DFT results

Task: estimate the HSE result for Hg₂PbTe₄Zn in Pmm2, no. 25 ((001) in-plane biaxial strain of -0.5%).
Answer: calculated direct gap Eg,dir 1.267 eV

Task: estimate the HSE result for MoO₆W in Amm2, no. 38 ([010], [001] shear strain component = +1.12%).
Answer: calculated direct gap Eg,dir 2.719 eV

Q: What does B3PW91 give for CRu₄Si₃ in R3, no. 146 (remark: doubtful: the step to a band edge, which was taken from another method's bands, may not hold here)?
A: The calculated direct gap Eg,dir is 1.143 eV.

Q: What does GGA-PBE give for GeO₈Si₂Sn in Immm, no. 71 (uniaxial strain ∥ [100]: +2%, transverse dimensions constant)?
A: The calculated direct gap Eg,dir is 2.060 eV.